First-principles data

[G0W0 from r2SCAN + r2SCAN relaxation energies] tetragonal GeO₂, copper at an interstitial site (Cuᵢ) (remark: a lower state may be missing; less sure for a partly filled d or f shell; an unsure finite-size correction; the host's gap may be too narrow; a doubtful quasiparticle; not converged with the cell's size; not checked against measurements): ε(+3/+2) − E_v = 0.27 eV
[r²SCAN] amorphous gallium zinc oxide with an atomic Ga:Zn ratio of 2:1, O atom (bonded to 3 Ga; to 3 Ga and 1 Zn without the defect; 3.39 Å from the defect) at interstitial H (charge +1; as a hydroxyl; nearest metals Ga at 2.4 Å, Ga at 2.4 Å, Ga at 2.6 Å, Ga at 2.9 Å and Ga at 2.9 Å) (remark: such values missed their lab check; a learned potential made the glass; includes a lasting rearrangement of the glass): ¹⁷O quadrupole coupling constant (C_Q) = 4.68 MHz, asymmetry η_Q of the quadrupole coupling tensor = 0.55
[optB88-vdW//rev-vdW-DF2] HBr on Al-terminated ZrAl₃(110) with the ZrAl₃-type (D0₂₃) structure (remark: the same calculation in rev-vdW-DF2 missed its lab check): energy of adsorption (negative = exothermic) = -0.33 eV
[LAK on r2SCAN geometries] amorphous In-Ga-Zn-O (In:Ga:Zn = 10:1:1), O atom (bonded to 3 In and 1 Ga; 2.72 Å from the defect) at an O vacancy holding two H (charge 0; as two H on metals; the missing O was bonded to 2 Ga and 1 Zn; nearest metals Ga at 1.6 Å, Ga at 2.1 Å, Zn at 2.1 Å, Ga at 3.2 Å and In at 3.5 Å) (remark: such values missed their lab check; a learned potential made the glass; includes a lasting rearrangement of the glass): ¹⁷O quadrupole coupling constant (C_Q) = -1.60 MHz
[r²SCAN] amorphous In₂O₃ (a-In₂O₃), In atom (neighbours O at 2.09, 2.13, 2.16 and 2.19 Å; H at 1.84 Å; nearest metal In at 3.19 Å; 1.84 Å from the defect) at an O vacancy with one H 2.5 Å away (charge -1; as H on metal; the missing O was bonded to 3 In; the metals nearest to the vacant site are In at 1.7 Å, In at 2.0 Å, In at 2.5 Å, In at 3.3 Å and In at 4.0 Å) (remark: such values missed their lab check, which had only other elements; a learned potential made the glass; it may ionize in a larger cell; metals trap two of the electrons, and in HSE06 such forms are almost never as stable as charge +1): ¹¹⁵In quadrupolar coupling constant C_Q = -139 MHz, asymmetry η_Q of the quadrupole coupling tensor = 0.85
[r2SCAN+rVV10 on rescaled r2SCAN geometries] TiSi₂ (Cmcm), Br trapped at a vacancy of Si, lowest-energy V_Si site, Br coordination: 4 Ti + 8 Si, incl. E_f(V_Si), μ_Br from HBr with H₂ released, μ_Si from pure Si (remark: not checked against measurements): solution energy without ZPE correction = 3.47 eV, solution energy including r2SCAN zero-point energy = 3.47 eV
[PBE0-D3(BJ)/SMD//B3LYP-D4] Hf–O bond-breaking reaction between HF₂⁻ and Hf(OSiH₃)₂(OH)-OSiH₃ (hafnium silicate in the cluster approximation) under aqueous conditions, 3 additional explicit H₂O, etchant at 1 mol L⁻¹, path starting with binding of the new group at the metal center (remark: this method missed its lab check; includes the metal's uptake of water; the metal may hold too few waters; forms with a further bridge, which can be much lower, were left out): ΔG_RC relative to isolated reactants (T = 25 °C) = -37.7 kJ mol⁻¹, activation free energy from the separated reactants to the first transition state (Hf–F bond formation) at 25 °C = 7.6 kJ mol⁻¹, Gibbs free energy of the first intermediate (bond intact, new non-water ligand on the metal) relative to the separated reactants at 25 °C = -66.1 kJ mol⁻¹, Gibbs free energy of TS2 (Hf–F bond formation) relative to the separated reactants at 25 °C = -29.3 kJ mol⁻¹, ΔG of the second intermediate vs. separated reactants (bond intact, new ligand other than H2O on the metal, 25 °C) = -94.3 kJ mol⁻¹, ΔG(separated reactants → H-transfer TS3) at 25 °C = -71.3 kJ mol⁻¹
[ωB97M-V/SMD//B3LYP-D4] transition state 2 for oxidative attack of aqueous H₂O₂ on the In-As bond of the InAs model cluster InCl₂(H₂O)-AsH₂, 3 further explicit waters, etchant at 1 mol/L, multistep oxidation; at this point: In-As breaks: Wiberg index of the scissile In–As bond to the leaving group = 0.22, IAO charge on the central In atom = 1.26 e, IAO partial charge of the leaving arsenic atom = 0.63 e
[harmonic transition-state theory on RPBE//rev-vdW-DF2] elementary step NH₃* → NH₂* + H* on CO-covered Mo(110) with 12.5 preadsorbed CO per nm², 1.12 nm² surface supercell: log₁₀(k_−1/s⁻¹), reverse step, per site with θ = 1 for each reacting adsorbate, T = 300 °C = 4.6
[r2SCAN molecular dynamics] Si(100)-(2×1), with one OH and one H on each dimer, and every OH on the same side of the row, after 3.4 exchanges per nm² of OH for Cl, one impact of a neutral 25 eV Ar atom, incident along the normal, on a line that passes 1.39 Å from Cl 1.9 Å above the top and 1.74 Å from Si 0.1 Å below the top, slab at 0 K, depths below the host's highest atom, negative above it (remark: one trajectory, not a mean): instantaneous depth of the bombarding particle 1.2 fs into the trajectory = -5.33 Å, instantaneous depth of the bombarding particle 7.1 fs into the trajectory = -4.68 Å, instantaneous depth of the bombarding particle 13 fs into the trajectory = -4.03 Å, instantaneous depth of the bombarding particle 19.1 fs into the trajectory = -3.38 Å, instantaneous depth of the bombarding particle 25.9 fs into the trajectory = -2.75 Å, instantaneous depth of the bombarding particle 33.3 fs into the trajectory = -2.16 Å
[r²SCAN] amorphous In-Ga oxide (In:Ga = 1:5), Ga atom (neighbours O at 1.81, 1.83, 1.86 and 1.87 Å; nearest metal Ga at 3.02 Å; 2.45 Å from the defect) at interstitial H (charge +1; as a hydroxyl; nearest metals Ga at 2.4 Å, Ga at 2.5 Å, Ga at 2.6 Å, Ga at 3.0 Å and Ga at 3.4 Å) (remark: not checked against measurements; a learned potential made the glass; without the cell's charged background, about 0.2 eV higher per unit of positive charge; with the core hole its sign may differ): Ga 1s XPS binding energy shift (initial-state approximation) referenced to the mean of all Ga sites in the defect-free film = 0.09 eV, initial-state contribution to the Ga 1s binding energy shift, referenced to the same atom with no defect present = 0.32 eV
[r2SCAN+rVV10] α-cristobalite SiO2(101) with 4.9 single silanols per nm², reaction O-SnI3* + H2O → O-SnI2(OH)* + HI (co-reactant's ligand exchange; following O-H* + SnI4 → O-SnI3* + HI; the grafted Sn is bonded to one O of the surface), 1.63 nm² cell (remark: this method missed its lab check on barriers; the saddle may be that of another motion): activation energy from the adsorbed state = 1.14 eV, transition state energy E_TS referenced to the non-interacting reactants = 0.26 eV, backward barrier from an intermediate = 0.24 eV, overall barrier E_b (biggest climb from any state to a downstream state, up to and including desorption) = 1.49 eV
[optB88-vdW//rev-vdW-DF2] reaction Ni(acac)2* → Ni(CH3C(O)CHC(CH2)O)(acac)* + H* on Ni/Si-terminated NiSi(111) precovered with 1.3 acac per nm², 1.54 nm² cell, acac: acetylacetonate (remark: the same calculation in rev-vdW-DF2 missed its lab check on clean surfaces' barriers; it binds differently on the clean surface): transition-state energy relative to that on the clean surface, both referenced to the gas phase = 1.06 eV
[r2SCAN+rVV10] bare α-Al2O3(0001), reaction SiH2(NEt2)2 → SiH2(NEt2)* + NEt2* (dissociative adsorption), 1.37 nm² surface cell (remark: the saddle may be that of another motion; charges from the smooth valence density): Bader charge on the reacting O atom in the transition state = -1.70 e, Bader charge on the reacting Al atom in the transition state = 2.46 e, Bader charge on the reacting Si atom in the transition state = 2.85 e, Bader charge on the reacting N atom in the transition state = -1.46 e
[r²SCAN] Ta2C (P-3m1), Ca migration by the vacancy mechanism, on Ta's site, paired with a vacancy of Ta, rich limits set by the pure elements or spontaneous vacancies, ignoring other compounds (remark: this method missed its lab check; diffusion in real samples may be far faster): diffusion activation energy at the equilibrium vacancy concentration under Ta-rich conditions = 8.40 eV, diffusion activation energy at the equilibrium vacancy concentration under C-rich conditions = 7.30 eV
[r2SCAN-D4/SMD//B3LYP-D4] aqueous-phase Si-C oxidation of Si(OH)₂F-CH₂SiH₃ (cluster model of either SiC or SiCO) by H₂O₂ with F⁻ ion, extra explicit H2O: 3, etchant: 1 M and preassociated, oxidation: multistep (remark: this method missed its lab check): ΔG‡(25 °C, largest rise from reactants or any earlier minimum) = 83.5 kJ mol⁻¹, log10 of the pseudo-first-order Eyring rate constant per bond in s⁻¹ at 25 °C and 1 mol/L preassociated etchant = -1.8
[r²SCAN] oxygen-vacancy–chlorine complex near the interface of an amorphous HfO₂ film on amorphous Al₂O₃, z = 0.1 Å into amorphous Al₂O₃, with z = 0 at interface 1 (remark: one site in one model; shallow levels aren't counted; the passivant doesn't stay bonded at the defect; includes a wider rearrangement of the stack; its depth differs with its charge): lowest-formation-energy charge state with the Fermi level at the valence band edge of amorphous HfO₂ = 3 e, equilibrium charge state at E_F = E_C in a-HfO₂ = 1 e
[r2SCAN+rVV10] TiN(111), with a full layer of NH in the places of the next N, F atom (bonded to Ti of the surface; accepting an H bond from N; one of 2 alike) of reacted F2 (split into 2 × F (on Ti)), coverage 1.08 per nm² (remark: an idealized termination; other products may be lower): F–Ti bond length to the surface = 1.85 Å, H-bond distance as acceptor, measured to the H on the donor N = 2.20 Å, z − z(top heavy atom of the adsorbate-free surface) = 2.2 Å
[rev-vdW-DF2] HI adsorbed on an IrSi(011) slab (axes b < a < c), Si-terminated and precovered with 8.9 I per nm², 1.57 nm² surface supercell: adsorbate net charge from Bader charge analysis = -0.03 e, ΔΦ_ads = 0.09 eV, highest adsorbate normal-mode frequency (harmonic approximation) = 1960 1/cm
[BEEF-vdW + harmonic transition-state theory on rescaled rev-vdW-DF2 geometries and vibrations] S out-diffusion at the Si-terminated hex-MoSi₂(101̄1) surface, 1.4 S/nm², subsurface (≤ 2.15 Å deep) → surface, most stable site of each (remark: not checked against measurements; a host atom moved far off its site; metastable, as a structure with a displaced host atom lies over 1 eV lower; a lower minimum on the inner side makes the barrier from there higher; the saddle leads to a state with a displaced host atom): log₁₀(k/s⁻¹) at 200 °C = 12.3, log₁₀(k/s⁻¹) at 300 °C = 12.4, log₁₀(k/s⁻¹) at 400 °C = 12.5
[r²SCAN] diamond-cubic Ge, substitutional antimony atom paired with a substitutional tin atom (Sb_Ge–Sn_Ge), expt. lattice, Q = +1 (remark: such values missed their lab check; one k-point can split like atoms by about 0.3 eV): average change in germanium 2p binding energy from its perfect-crystal value for 3 atoms 3.2 Å from the defect center (initial-state approximation) = 0.10 eV, average change in germanium 2p binding energy from its perfect-crystal value for 3 atoms 3.3 Å from the defect center (initial-state approximation) = 0.43 eV, average change in germanium 2p binding energy from its perfect-crystal value for 6 atoms 4.2 Å from the defect center (initial-state approximation) = 0.25 eV, germanium 2p initial-state chemical shift in binding energy, referenced to the perfect lattice and averaged over the 3 atoms in the lower-valued of 2 distinct sets lying 5.1 Å from the centre of the defect = 0.15 eV, initial-state ΔE_B(Ge 2p) w.r.t. perfect crystal (avg. of 3 atoms at r = 5.1 Å from defect center, higher-valued of 2 site types at this r) = 0.21 eV
[LAK on r2SCAN geometries] a-InGaZnO₄ at a low density of 5.24 g/cm³, In atom (bonded to 5 O; to 6 O without the defect; 2.57 Å from the defect) at an O vacancy (charge +2; the missing O was bonded to 1 In and 2 Ga; nearest metals Ga at 2.0 Å, In at 2.6 Å, Zn at 2.8 Å, Ga at 2.8 Å and Ga at 3.2 Å) (remark: such values missed their lab check, which had only other elements; a learned potential made the glass; includes a lasting rearrangement of the glass): ¹¹⁵In quadrupolar coupling constant C_Q = 157 MHz
[DD-PBE0 on HSE06 geometries] wurtzite AlN, carbon incorporated on the nitrogen sublattice paired with hafnium incorporated on the aluminum sublattice (C_N–Hf_Al), charge -1, spin 1/2, about Cs symmetry, nucleus: Al with 4 N at 1.85 to 1.90 Å, 5.32 Å from the atom with the most spin, mean of 2 alike: ∫(ρ↑ − ρ↓) dV over the atom's Voronoi cell = 0.007 electrons
[B2GP-PLYP-D3(BJ)//ωB97X-D3(BJ)] gas-phase dissociative electron attachment e⁻ + MgH(NEt2) → MgH + NEt2⁻ (remark: not checked against measurements): 0 K thermochemical threshold energy = 2.40 eV